Simulation summary

When Zr2Ge2TeO [No. 99] is calculated with TPSS (remark: doubtful: the average over energy may be far from the value at the Fermi level itself, and can even change the other way), the density of states within about 0.2 eV of the Fermi level is 0.167 states/eV per atom.
When Ag2SrTa2Te7 (silver strontium tantalum telluride) [No. 139] is calculated with DFT (PBEsol), the calculated band gap is 0.00 eV.